Computed values

According to DFT-LDA, ordered NbSnTe2.5S0.5Se (Cm) (remark: doubtful: it includes the strain energy of another functional's geometry) has an energy of mixing ΔE_mix (reference states: NbSnS3Se and NbSnTe3Se, both in space group Pm) of 10.35 meV/atom.